Simulation summary

lanthanum diarsenide (LaAs2) (I41/amd) | r2SCAN meta-GGA | mean Bader basin volume (La) 21.7 Å³ | mean Bader basin volume (As) 26.3 Å³